r2SCAN meta-GGA predicts that Zr₆CN₂ [#136] has a frequency of the lowest-lying optic mode at the zone centre of 68 cm-1 and a maximum zone-center phonon frequency without the nonanalytic correction of 589 cm-1.

r²SCAN+U predicts that SrLaFeSnO₆ [#7] has a frequency of the lowest-lying optic mode at the zone centre of 89 cm-1.

r²SCAN+rVV10 gives YAgTe₂ [#113] a frequency of the lowest-lying optic mode at the zone centre of 40 cm-1, a highest Γ-point phonon frequency including LO–TO splitting of 197 cm-1 and a mean wavenumber of the polar vibrational modes of 103 cm-1.

r²SCAN+rVV10 predicts that ScInTe₃ [#36] has a frequency of the lowest-lying optic mode at the zone centre of 33 cm-1, a highest Γ-point phonon frequency including LO–TO splitting of 241 cm-1 and a mean wavenumber of the polar vibrational modes of 145 cm-1.

r2SCAN meta-GGA gives Gd₅Y₃O₁₂ [#5] a frequency of the lowest-lying optic mode at the zone centre of 83 cm-1.

r2SCAN meta-GGA gives Mn₃WO₆ [#148] a frequency of the lowest-lying optic mode at the zone centre of 73 cm-1.

r²SCAN+U gives NdFeO3 [Pnma] a frequency of the lowest-lying optic mode at the zone centre of 90 cm-1.

r²SCAN+U gives Na₄Mn₃Sb₂O₁₀ [#2] a frequency of the lowest-lying optic mode at the zone centre of 38 cm-1.

r²SCAN+U gives Gd₂TiO₅ [#62] a frequency of the lowest-lying optic mode at the zone centre of 72 cm-1.

r²SCAN+rVV10 predicts that Ba2HgI6 [P21/c] has a frequency of the lowest-lying optic mode at the zone centre of 22 cm-1 and a highest Γ-point phonon frequency including LO–TO splitting of 160 cm-1.

r²SCAN+rVV10 gives CsYZnTe₃ [#63] a frequency of the lowest-lying optic mode at the zone centre of 30 cm-1, a highest Γ-point phonon frequency including LO–TO splitting of 203 cm-1 and a 1/ε_∞ − 1/ε_0 of 0.0755.

r²SCAN+U gives double perovskite YNMO a frequency of the lowest-lying optic mode at the zone centre of 109 cm-1.

r2SCAN meta-GGA gives Gd₄Mo₄O₁₁ [#55] a frequency of the lowest-lying optic mode at the zone centre of 46 cm-1.

r²SCAN+U gives Gd₂MoO₆ [#15] a frequency of the lowest-lying optic mode at the zone centre of 74 cm-1.

r²SCAN+U+rVV10 gives alpha-MnMoO4 [C2/m] a frequency of the lowest-lying optic mode at the zone centre of -23 cm-1.

r2SCAN meta-GGA predicts that LaCoSiN [#129] has a frequency of the lowest-lying optic mode at the zone centre of 111 cm-1 and a maximum zone-center phonon frequency without the nonanalytic correction of 735 cm-1.

r2SCAN meta-GGA predicts that Mg₂FeAlPO₃ [#129] has a frequency of the lowest-lying optic mode at the zone centre of -218 cm-1 and a maximum zone-center phonon frequency without the nonanalytic correction of 840 cm-1.

r²SCAN+rVV10 gives Ba5Sb2O2 [P4/mmm] a frequency of the lowest-lying optic mode at the zone centre of 45 cm-1 and a highest Γ-point phonon frequency including LO–TO splitting of 359 cm-1.

r²SCAN+rVV10 gives Ca₃ZnTe₄ [#215] a frequency of the lowest-lying optic mode at the zone centre of 35 cm-1, a highest Γ-point phonon frequency including LO–TO splitting of 229 cm-1 and a mean wavenumber of the polar vibrational modes of 169 cm-1.

r2SCAN meta-GGA gives InCrCl₆ [#5] a frequency of the lowest-lying optic mode at the zone centre of 83 cm-1.

r²SCAN+U gives CrTiSbO₆ [#113] a frequency of the lowest-lying optic mode at the zone centre of 116 cm-1.